First-principles data

According to PBEsol on rescaled r2SCAN geometries, a single C atom inserted into amorphous Ti35Si22N43 (one simulation cell, top saddle of the lowest-energy percolating diffusion path, with Si at 1.79 Å, Si at 1.94 Å and Ti at 1.94 Å, ZPE neglected) (remark: not checked against measurements; for H in metallic glasses such barriers are mostly above the measured ones; a learned potential made the glass) has an activation energy of permeation (per atom, from diamond) of 2.02 eV.
At the RPBE on rescaled r2SCAN geometries level, an extra C atom in amorphous Mo2C (in one cell, at the highest saddle of the easiest endless path, with nearby atoms C 1.41, Mo 2.05, Mo 2.07, Mo 2.08, Mo 2.60 Å away, without zero-point energy) (remark: not checked against measurements; exchange with the host's own atoms wasn't searched, and may be easier; for H in metallic glasses such barriers are mostly above the measured ones; a learned potential made the glass) shows an activation energy of permeation (per atom, from diamond) of 2.26 eV and an activation energy of diffusion of 2.33 eV.
According to PBEsol on rescaled r2SCAN geometries, a single F atom inserted into amorphous Hf41Si11N48 (in one cell, at the highest saddle of the easiest endless path, with nearby atoms Hf 2.04, Hf 2.20, Hf 2.27, N 2.31 Å away, without zero-point energy) (remark: not checked against measurements; for H in metallic glasses such barriers are mostly above the measured ones; a learned potential made the glass) has an activation energy of permeation (per atom, from F2 gas) of -2.37 eV and an activation energy of diffusion of 2.02 eV.
At the DFT-r2SCAN level, a single Br atom inserted into amorphous TiSi (averaged over supercells, no ZPE correction) (remark: not checked against measurements; a saddle's energy may be too low, if the glass itself settled; an unconverged hop may be higher; the chain of hops may not join up in DFT; for H in metallic glasses such barriers are mostly above the measured ones; a learned potential made the glass) shows an activation energy of permeation (per atom, from Br2 gas) of 3.45 eV.
According to PBEsol on rescaled r2SCAN geometries, a single B atom inserted into amorphous Ta4N5 (averaged over supercells, no ZPE correction) (remark: not checked against measurements; the chain of hops may not join up in DFT; for H in metallic glasses such barriers are mostly above the measured ones; a learned potential made the glass) has an activation energy of permeation (per atom, from α-rhombohedral B) of 2.07 eV.
According to PBEsol on rescaled r2SCAN geometries, a single Cl atom inserted into amorphous Ir45Ta55 (in one cell, at the highest saddle of the easiest endless path, with nearby atoms Ta 2.35, Ir 2.38, Ta 2.38, Ta 2.39, Ir 2.50, Ta 2.91 Å away, without zero-point energy) (remark: not checked against measurements; for H in metallic glasses such barriers are mostly above the measured ones; a learned potential made the glass) has an activation energy of permeation (per atom, from Cl2 gas) of 2.57 eV.
According to RPBE on rescaled r2SCAN geometries, a single S atom inserted into amorphous Ru50Ta50 (averaged over supercells, no ZPE correction) (remark: not checked against measurements; the chain of hops may not join up in DFT; for H in metallic glasses such barriers are mostly above the measured ones; a learned potential made the glass) has an activation energy of permeation (per atom, from triplet S2 gas) of 0.67 eV and an activation energy of diffusion of 2.17 eV.